Simulation summary

With B3LYP-D4/C-PCM, we obtain for the fourth intermediate in the aqueous cleavage of the Si-O bond of Si(OH)3-OB(OH)3⁻ (a cluster model of borosilicate glass) by HF with H3O⁺ (3 further explicit waters, etchant at 1 mol/L, its parts already together, associative path; at this point: adduct) a Si–O_LG distance (LG: leaving group) of 1.918 angstrom, a new Si–F bond length of 1.703 angstrom and an angle of the new bond relative to the bond to the leaving group of 177 degrees.